r2SCAN run on W on Hf's site near the interface of amorphous HfO2 on amorphous SiO2, 0.3 Å into the amorphous HfO2 from interface 2, at a site bonded to 7 O (remark: one site in one model; one charge is only metastable; the glass itself may hold the carrier; includes a wider rearrangement of the stack; not converged with the cell's size; the same calculation in HSE06 missed its lab check) finished: transition level above valence band of amorphous HfO2 (-3/-4) = 4.69 eV